Relaxed structures from a DFT study of monolayer ZrS2 on a polar monolayer of α-In2Se3-type In2Te3; 2×2 on √3×√3 cells, rotated by 30°, the polar layer strained to fit

They can include metastable forms, forms that only their symmetry keeps from distorting, and reference structures, such as a clean host or a free molecule. Many lattices were held, and may come from another functional.

A free-standing sheet (2 In and 3 Te atoms), relaxed in r2SCAN+rVV10:
5
Lattice="3.6767 -2.1227 0 3.6767 2.1227 0 0 0 22" pbc="T T F"
Te 0 0 7.279
In 2.451 0 8.684
Te 2.451 0 11.399
In 4.902 0 13.222
Te 0 0 14.721

A free-standing sheet (2 In and 3 Te atoms), relaxed in rev-vdW-DF2:
5
Lattice="3.6589 -2.1125 0 3.6589 2.1125 0 0 0 22" pbc="T T F"
Te 0 0 7.219
In 2.439 0 8.668
Te 2.439 0 11.41
In 4.879 0 13.245
Te 0 0 14.78

A free-standing sheet (6 In, 8 S, 9 Te and 4 Zr atoms), loosely relaxed in rev-vdW-DF2:
27
Lattice="6.3374 -3.6589 0 6.3374 3.6589 0 0 0 28" pbc="T T F"
Te 8.449 -2.438 7.069
Te 6.339 1.22 7.069
Te 10.562 1.218 7.069
In 0 0 8.519
In 4.225 0 8.517
In 8.45 0 8.519
Te 0 0 11.264
Te 4.225 0 11.259
Te 8.45 0 11.266
In 6.341 -1.22 13.098
In 10.561 -1.216 13.098
In 8.447 2.436 13.098
Te 4.228 -2.431 14.64
Te 2.118 1.213 14.64
Te 6.329 1.218 14.64
S 7.388 -1.828 17.988
S 4.225 0 17.971
S 10.564 -0.006 17.988
S 7.398 1.834 17.988
Zr 3.172 -1.829 19.446
Zr 0 0 19.448
Zr 6.335 0.003 19.446
Zr 3.168 1.826 19.446
S 5.28 -1.827 20.903
S 2.115 0 20.903
S 8.45 0 20.897
S 5.28 1.827 20.903

A free-standing sheet (6 In, 8 S, 9 Te and 4 Zr atoms), loosely relaxed in rev-vdW-DF2:
27
Lattice="6.3374 -3.6589 0 6.3374 3.6589 0 0 0 28" pbc="T T F"
Te 0 0 7.064
Te 4.225 0 7.074
Te 8.45 0 7.062
In 6.342 -1.222 8.516
In 10.562 -1.215 8.516
In 8.446 2.436 8.516
Te 2.12 -1.215 11.261
Te 6.329 -1.216 11.261
Te 4.226 2.43 11.261
In 8.434 -2.429 13.095
In 6.355 1.228 13.095
In 10.561 1.2 13.095
Te 0 0 14.65
Te 4.225 0 14.601
Te 8.45 0 14.655
S 7.396 -1.824 17.953
S 4.225 0 17.989
S 10.557 0 17.953
S 7.397 1.825 17.953
Zr 9.504 -1.827 19.428
Zr 0 0 19.416
Zr 6.341 0 19.428
Zr 9.505 1.827 19.428
S 5.285 -1.836 20.877
S 2.105 0 20.877
S 8.45 0 20.89
S 5.285 1.836 20.877

A free-standing sheet (6 In, 8 S, 9 Te and 4 Zr atoms), relaxed in r2SCAN+rVV10:
27
Lattice="6.3682 -3.6767 0 6.3682 3.6767 0 0 0 28" pbc="T T F"
Te 2.124 -1.225 7.099
Te 6.367 -1.225 7.099
Te 4.246 2.45 7.099
In 8.49 -2.45 8.504
In 6.37 1.226 8.504
In 10.613 1.224 8.504
Te 8.477 -2.441 11.221
Te 6.384 1.232 11.221
Te 10.612 1.209 11.221
In 4.245 0 12.984
In 0 0 13.067
In 8.491 0 13.081
Te 2.146 -1.207 14.545
Te 6.341 -1.214 14.545
Te 4.25 2.422 14.545
S 7.434 -1.844 18.002
S 4.245 0 17.986
S 10.617 0.007 18.002
S 7.422 1.837 18.002
Zr 3.183 -1.836 19.441
Zr 0 0 19.448
Zr 6.367 -0.002 19.441
Zr 3.186 1.838 19.441
S 5.305 -1.835 20.886
S 2.126 0 20.886
S 8.491 0 20.88
S 5.305 1.835 20.886

A free-standing sheet (6 In, 8 S, 9 Te and 4 Zr atoms), loosely relaxed in rev-vdW-DF2:
27
Lattice="6.3374 -3.6589 0 6.3374 3.6589 0 0 0 28" pbc="T T F"
Te 2.114 -1.218 7.049
Te 6.336 -1.219 7.049
Te 4.225 2.438 7.049
In 0 0 8.596
In 4.225 0 8.599
In 8.45 0 8.595
Te 8.448 -2.438 10.428
Te 6.34 1.221 10.428
Te 10.562 1.217 10.428
In 8.447 -2.437 13.185
In 6.341 1.22 13.185
In 10.561 1.216 13.185
Te 2.118 -1.215 14.625
Te 6.33 -1.217 14.625
Te 4.226 2.432 14.625
S 7.4 -1.836 17.998
S 4.225 0 17.976
S 10.565 0.009 17.998
S 7.385 1.827 17.998
Zr 3.166 -1.826 19.462
Zr 0 0 19.467
Zr 6.336 -0.004 19.462
Zr 3.173 1.83 19.462
S 5.279 -1.827 20.918
S 2.116 0.001 20.918
S 8.45 0 20.914
S 5.281 1.826 20.918

A free-standing sheet (6 In, 8 S, 9 Te and 4 Zr atoms), loosely relaxed in rev-vdW-DF2:
27
Lattice="6.3374 -3.6589 0 6.3374 3.6589 0 0 0 28" pbc="T T F"
Te 4.225 -2.439 7.052
Te 2.113 1.22 7.052
Te 6.337 1.22 7.052
In 6.34 -1.221 8.6
In 10.562 -1.217 8.6
In 8.447 2.437 8.6
Te 0 0 10.438
Te 4.225 0 10.413
Te 8.45 0 10.442
In 0 0 13.198
In 4.225 0 13.164
In 8.45 0 13.203
Te 4.228 -2.42 14.629
Te 2.128 1.208 14.629
Te 6.319 1.212 14.629
S 7.384 -1.826 17.993
S 4.225 0 17.973
S 10.564 -0.009 17.993
S 7.401 1.836 17.993
Zr 3.173 -1.83 19.459
Zr 0 0 19.463
Zr 6.336 0.004 19.459
Zr 3.166 1.826 19.459
S 5.281 -1.826 20.914
S 2.115 -0.001 20.914
S 8.45 0 20.91
S 5.279 1.828 20.914

A free-standing sheet (6 In, 8 S, 9 Te and 4 Zr atoms), relaxed in r2SCAN+rVV10:
27
Lattice="6.3682 -3.6767 0 6.3682 3.6767 0 0 0 28" pbc="T T F"
Te 0 0 7.068
Te 4.245 0 7.081
Te 8.491 0 7.067
In 8.487 -2.448 8.579
In 6.373 1.228 8.579
In 10.613 1.22 8.579
Te 6.372 -1.227 10.398
Te 10.613 -1.221 10.398
Te 8.488 2.449 10.398
In 6.387 -1.235 13.123
In 10.612 -1.205 13.123
In 8.474 2.439 13.123
Te 0 0 14.539
Te 4.245 0 14.476
Te 8.491 0 14.545
S 7.432 -1.834 17.987
S 4.245 0 18.025
S 10.608 0 17.987
S 7.432 1.834 17.987
Zr 0 0 19.437
Zr 9.551 -1.837 19.451
Zr 6.37 0 19.451
Zr 9.551 1.837 19.451
S 5.311 -1.845 20.886
S 2.115 0 20.886
S 8.491 0 20.894
S 5.311 1.845 20.886

A free-standing sheet (6 In, 8 S, 9 Te and 4 Zr atoms), relaxed in rev-vdW-DF2:
27
Lattice="6.3374 -3.6589 0 6.3374 3.6589 0 0 0 28" pbc="T T F"
Te 2.114 -1.218 7.09
Te 6.336 -1.219 7.09
Te 4.225 2.437 7.09
In 8.449 -2.438 8.539
In 6.339 1.22 8.539
In 10.562 1.218 8.539
Te 8.414 -2.409 11.284
Te 6.381 1.236 11.284
Te 10.554 1.174 11.284
In 4.225 0 12.981
In 0 0 13.166
In 8.45 0 13.211
Te 2.163 -1.177 14.658
Te 6.275 -1.198 14.658
Te 4.237 2.374 14.658
S 4.225 0 17.947
S 7.399 -1.835 17.962
S 10.565 0.007 17.962
S 7.386 1.828 17.962
Zr 3.167 -1.826 19.421
Zr 0 0 19.422
Zr 6.336 -0.003 19.421
Zr 3.172 1.829 19.421
S 5.28 -1.827 20.878
S 2.116 0 20.878
S 8.45 0 20.872
S 5.279 1.827 20.878

A free-standing sheet (6 In, 8 S, 9 Te and 4 Zr atoms), relaxed in rev-vdW-DF2:
27
Lattice="6.3374 -3.6589 0 6.3374 3.6589 0 0 0 28" pbc="T T F"
Te 0 0 7.045
Te 8.45 0 7.044
Te 4.225 0 7.067
In 8.442 -2.434 8.599
In 6.346 1.224 8.599
In 10.562 1.21 8.599
Te 6.341 -1.221 10.43
Te 10.562 -1.215 10.43
Te 8.447 2.437 10.43
In 6.365 -1.233 13.187
In 10.56 -1.189 13.187
In 8.424 2.422 13.187
Te 4.225 0 14.566
Te 0 0 14.653
Te 8.45 0 14.661
S 7.396 -1.825 17.954
S 4.225 0 17.997
S 10.557 0 17.954
S 7.396 1.825 17.954
Zr 9.505 -1.827 19.438
Zr 0 0 19.428
Zr 6.34 0 19.438
Zr 9.505 1.827 19.438
S 5.285 -1.836 20.887
S 2.105 0 20.887
S 8.45 0 20.895
S 5.285 1.836 20.887

A free-standing sheet (2 In and 3 Te atoms), relaxed in optB86b-vdW:
5
Lattice="3.6543 -2.1098 0 3.6543 2.1098 0 0 0 22" pbc="T T F"
Te 0 0 7.222
In 2.436 0 8.671
Te 2.436 0 11.411
In 4.872 0 13.242
Te 0 0 14.777

A free-standing sheet (6 In, 8 S, 9 Te and 4 Zr atoms), relaxed in optB86b-vdW:
27
Lattice="6.3294 -3.6543 0 6.3294 3.6543 0 0 0 28" pbc="T T F"
Te 2.111 -1.217 7.092
Te 6.327 -1.218 7.092
Te 4.22 2.434 7.092
In 8.438 -2.434 8.542
In 6.332 1.218 8.542
In 10.548 1.216 8.542
Te 8.403 -2.406 11.284
Te 6.373 1.235 11.284
Te 10.541 1.172 11.284
In 4.22 0 12.978
In 0 0 13.165
In 8.439 0 13.206
Te 2.16 -1.175 14.656
Te 6.267 -1.196 14.656
Te 4.231 2.371 14.656
S 4.22 0 17.939
S 7.39 -1.833 17.954
S 10.551 0.008 17.954
S 7.377 1.825 17.954
Zr 3.163 -1.824 19.415
Zr 0 0 19.417
Zr 6.328 -0.003 19.415
Zr 3.169 1.827 19.415
S 5.273 -1.824 20.875
S 2.113 0 20.875
S 8.439 0 20.869
S 5.273 1.824 20.875

A free-standing sheet (6 In, 8 S, 9 Te and 4 Zr atoms), relaxed in optB86b-vdW:
27
Lattice="6.3294 -3.6543 0 6.3294 3.6543 0 0 0 28" pbc="T T F"
Te 0 0 7.046
Te 8.439 0 7.045
Te 4.22 0 7.067
In 8.432 -2.431 8.6
In 6.337 1.222 8.6
In 10.548 1.209 8.6
Te 6.333 -1.22 10.428
Te 10.548 -1.214 10.428
Te 8.436 2.434 10.428
In 6.357 -1.232 13.181
In 10.547 -1.188 13.181
In 8.414 2.419 13.181
Te 0 0 14.647
Te 4.22 0 14.562
Te 8.439 0 14.656
S 7.387 -1.823 17.949
S 10.544 0 17.949
S 7.387 1.823 17.949
S 4.22 0 17.992
Zr 9.493 -1.825 19.435
Zr 0 0 19.425
Zr 6.332 0 19.435
Zr 9.493 1.825 19.435
S 5.278 -1.833 20.886
S 2.103 0 20.886
S 8.439 0 20.894
S 5.278 1.833 20.886
